DFT results

In the lab, MgGeP2 (sphalerite, F-43m) shows a band gap of 2.0 eV. When orthorhombic MgGeP2 (magnesium germanium diphosphide) (#33) is calculated with HSE06@PBE, the calculated smallest direct gap is 2.353 eV.